Simulation summary

| compound | space group | method | remark | result |
|---|---|---|---|---|
| Ta2Ni (211) (I4/mcm)/RbCaF3 (100) (Pm-3m) junction | - | r²SCAN+rVV10 | this method failed a lab check: work of separation | work of separation 1.01 J m-2 |
| GaP (100) (F-43m) on a SrMoO4 (001) (I41/a) substrate | - | r²SCAN+rVV10 with HSE06 band edges | - | valence band offset ΔEv (positive if lower in SrMoO4) 4.26 eV; conduction band offset ΔEc (positive if lower in SrMoO4) 1.29 eV |
| NbB2 (10-11) (P6/mmm)/PbSe (110) (Fm-3m) junction | - | r²SCAN+rVV10 | this method failed a lab check: work of separation | work of separation 1.13 J m-2 |
| NaCl (100) (Fm-3m)/AlAs (100) (F-43m) junction | - | r²SCAN+rVV10 | - | work of separation 0.474 J m-2; shortest nearest-neighbour distance across the interface 2.82 Å; interfacial dipole shift -2.38 eV |
| Pm-3m NdHg(111) on P42/mnm ZnSb2O6(101) | - | r²SCAN+rVV10 | - | shortest nearest-neighbour distance across the interface 2.21 Å; interfacial dipole shift -2.89 eV |
| LaNi2 (110) (Fd-3m)/Y2O3 (110) (Ia-3) junction | - | r²SCAN+rVV10 | this method failed a lab check: work of separation | work of separation 1.52 J m-2 |
| Pt3Te4 (0001) (R-3m)/NaLuS2 (0001) (R-3m) junction | - | r²SCAN+rVV10 | this method failed a lab check: work of separation | work of separation 0.409 J m-2 |
| C2/m As2Te3(001) on F-43m AlP(100) | - | r²SCAN+rVV10 | - | work of separation 1.12 J m-2; shortest nearest-neighbour distance across the interface 2.37 Å; interfacial dipole shift -0.184 eV |
| tetragonal Nb2Mo (2 1 3) | I4/mmm | r²SCAN | - | surface energy γ 2.82 J m-2 |
| WS2/GaSe heterobilayer | - | HSE06 with r²SCAN's spin-orbit shift | - | calculated Eg(GaSe) 2.98 eV; calculated Eg(WS2) 2.04 eV |
| PdSi (101) (Pnma)/KErS2 (0001) (R-3m) contact | - | r²SCAN+rVV10 with HSE06 band edges | this method failed a lab check: a barrier's change between two metals on one substrate; 4f levels left out | barrier height ΦBn 2.94 eV; barrier height ΦBp 0.261 eV |
| SiGe (110) (F-43m) on a CuCl (110) (F-43m) substrate | - | r²SCAN+rVV10 with HSE06 band edges | - | valence band offset ΔEv (positive if lower in CuCl) 1.22 eV; conduction band offset ΔEc (positive if lower in CuCl) -0.139 eV |
| KI (100) (Fm-3m)/ScAlN2 (010) (Pmc21) [wurtzite (10-10)] junction | - | r²SCAN+rVV10 | - | work of separation 0.878 J m-2; shortest nearest-neighbour distance across the interface 2.79 Å; interfacial dipole shift -0.366 eV |
| P42/mnm MnO2(110) on I-42d CuGaSe2(101) | - | r²SCAN+rVV10 with HSE06 band edges | - | valence band offset ΔEv (positive if lower in CuGaSe2) -0.879 eV; conduction band offset ΔEc (positive if lower in CuGaSe2) -0.468 eV |
| ZnSe (110) (F-43m)/LaCuOSe (100) (P4/nmm) junction, fit 2 | - | r²SCAN+rVV10 | - | work of separation 0.514 J m-2; shortest nearest-neighbour distance across the interface 2.48 Å; interfacial dipole shift 0.967 eV |
| R-3m TlBiTe2(0001) on P-6m2 InSe(0001) | - | r²SCAN+rVV10 with HSE06 band edges | - | valence band offset ΔEv (positive if lower in InSe) 1.27 eV; conduction band offset ΔEc (positive if lower in InSe) 0.364 eV |
| P-3m1 ZrSe2(0001) on Pnma GeSe(100) | - | r²SCAN+rVV10 with HSE06 band edges | - | valence band offset ΔEv (positive if lower in GeSe) -0.674 eV; conduction band offset ΔEc (positive if lower in GeSe) -1.16 eV |
| Ni3Se2 (11-20) (R32)/HfO2 (110) (Pca21) junction, fit 2 | - | r²SCAN+rVV10 | - | shortest nearest-neighbour distance across the interface 1.86 Å; interfacial dipole shift 0.893 eV |
| P63/mmc Zr(0001) on P63/mmc ScAl3C3(10-10) | - | r²SCAN+rVV10 | - | shortest nearest-neighbour distance across the interface 2.44 Å; interfacial dipole shift 0.724 eV |
| MoSSe on Mo0.25W0.75S2 | - | r²SCAN+rVV10 | - | interlayer adhesion energy 17.8 meV/Å²; vdW gap width 3.50 Å; dipole-induced potential step at the interface -0.0354 eV |
| Rb2PtS2 (001) (Immm) on a NaCl (100) (Fm-3m) substrate | - | r²SCAN+rVV10 with HSE06 band edges | - | valence band offset ΔEv (positive if lower in NaCl) 4.31 eV; conduction band offset ΔEc (positive if lower in NaCl) 0.0363 eV |
| AlP (111)A (F-43m)/BaAgP (0001) (P63/mmc) junction | - | r²SCAN+rVV10 | - | work of separation 0.554 J m-2; shortest nearest-neighbour distance across the interface 3.17 Å; interfacial dipole shift 1.82 eV |
| F-43m LiZnN(110) on P3221 SiO2(01-11) | - | r²SCAN+rVV10 | - | work of separation 1.98 J m-2; shortest nearest-neighbour distance across the interface 1.68 Å; interfacial dipole shift -0.718 eV |
| P4/nmm CaHCl(001) on R-3m NaLuS2(10-14) | - | r²SCAN+rVV10 | - | work of separation 0.722 J m-2; shortest nearest-neighbour distance across the interface 2.66 Å; interfacial dipole shift 0.151 eV |